compound  system  functional  remark  d(Zr–N) at the TS (bond cleaved) [angstrom]  lower bound on the TS imaginary frequency [cm^-1]
bare TiN(100)  reaction Zr(NEtMe)4 → Zr(NEtMe)3* + NEtMe* (dissociative adsorption), 1.16 nm² cell  r2SCAN+rVV10  crowded by its periodic images; the saddle covers only a later part of the step  3.56  113